DFT results

Compound  Space group  System  Functional  Remark  Result  experiment
Mn6RuPtN2  P4/mmm, #123  -  revTPSS  doubtful  density of states within about 0.2 eV of the Fermi level 0.628 states/eV per atom; spin polarisation near the Fermi level 10.25 %; largest spin moment on one atom 3.245 μB  -
NaAsSeTe  P3m1, #156  -  PET-OMat-S (machine-learned potential)  -  lowest optical phonon at the zone centre (negative if imaginary) 34.05 cm⁻¹  -
In4P2AsSb  P-4m2, #115  -0.75% biaxial strain parallel to (001)  GFN1-xTB (tight binding)  without LO-TO splitting  highest zone-center phonon frequency 338 cm-1  -
WSiC2  P3m1, #156  -1% biaxial strain parallel to (0001)  PET-OMat-S (machine-learned potential)  -  energy relative to the unstrained cell 2.867 meV/atom; mean in-plane stress, positive in tension -4.045 GPa  -
Nb2AgCu  P4mm, #99  -  GGA-PBEsol  -  volume 16 Å³/atom  -
HfGeO4 (hafnium germanate)  P-4m2, #115  -  GGA-PBEsol  without LO-TO splitting  highest zone-center phonon frequency 734 cm-1  -
beta-HgS  F-43m  -  GGA-PBE  -  density 7.134 g/cm³; mean distance to the nearest neighbour 2.601 Å; lattice constant a 6.006 Å; mean distance from the Hg site to its 4 nearest neighbours 2.601 Å  density = 7.712 g/cm³ (metacinnabar, X-ray), a = 5.852 Å (sphalerite, 298 K)
Fe4GeSi4  P21/m, #11  -  GGA-PBE  -  computed gap between filled and empty bands at the mesh's k-points, which can be wider than the band gap (0 if under 0.1 eV) 0.00 eV  -